{"formula": "TiS₂", "case": "2D sheet", "xc": "HSE06", "valence band maximum below the vacuum level [eV]": 6.25}